Computed values

Calculations on K2NiF4-type strontium orthotitanate (+0.5% (001) biaxial strain) with CHGNet 0.3.0 (machine-learned potential) yield a strain energy of 0.444 meV/atom and a half-trace of the in-plane stress tensor (compression negative) of 0.992 GPa.

With r2SCAN meta-GGA, we obtain for Hg3Zn2Se5 [Cm] (+3% uniaxial strain along [100]) a strain energy of 4.917 meV/atom and a uniaxial stress (+ tensile, − compressive) of 2.007 GPa.

Calculations on monoclinic SnSi4Ge4C [Cm] (+0.75% (100) biaxial strain) with PET-OMat-S (machine-learned potential) yield a strain energy of 1.119 meV/atom and a half-trace of the in-plane stress tensor (compression negative) of 1.163 GPa.

With PET-OMAD-S (machine-learned potential), we obtain for trigonal ZrHfSi2C4 [P3m1] (+1.5% (0001) biaxial strain) a strain energy of 5.770 meV/atom and a half-trace of the in-plane stress tensor (compression negative) of 4.572 GPa.

Calculations on rhombohedral Pb2STe [R3m] ((0001) biaxial strain, ε_∥ = +1%, ε_⊥ = 0) with SevenNet-l3i5 (machine-learned potential) yield a strain energy of 1.812 meV/atom and a half-trace of the in-plane stress tensor (compression negative) of 0.917 GPa.

With DFT (PBEsol), we obtain for tetragonal Zr4Sr3BaO12 [P-42m] ((001) biaxial strain, ε_∥ = +1%, ε_⊥ = 0) a strain energy of 2.767 meV/atom and a half-trace of the in-plane stress tensor (compression negative) of 3.258 GPa.

With DFT-LDA, we obtain for antiperovskite tetracobalt nitride (ε_[001] = +2%, uniaxial) a strain energy of 4.624 meV/atom and a uniaxial stress (+ tensile, − compressive) of 7.942 GPa.

With r²SCAN+rVV10, we obtain for monoclinic Pt2SnHfS8 [P2/m] (-1% (001) biaxial strain) a strain energy of 2.534 meV/atom and a half-trace of the in-plane stress tensor (compression negative) of -1.974 GPa.

Calculations on tetragonal ZrNbSi2Bi2 [P4mm] (+2.4% strain along the [001] axis, no transverse cell relaxation) with mBEEF yield a strain energy of 5.719 meV/atom and a uniaxial stress (+ tensile, − compressive) of 3.885 GPa.

With r2SCAN meta-GGA, we obtain for HgTe [F-43m] (-2% biaxial strain in the (110) plane) a strain energy of 5.736 meV/atom and a half-trace of the in-plane stress tensor (compression negative) of -1.305 GPa.

With DFT (PBEsol), we obtain for monoclinic Sc5RbTe8 [C2/m] (ε_[100] = +1%, uniaxial) a strain energy of 0.371 meV/atom and a uniaxial stress (+ tensile, − compressive) of 0.414 GPa.

Calculations on rhombohedral BiAlMg2O6 [R3] (+1.6% (0001) biaxial strain) with DFT (PBEsol) yield a strain energy of 5.260 meV/atom and a half-trace of the in-plane stress tensor (compression negative) of 5.227 GPa.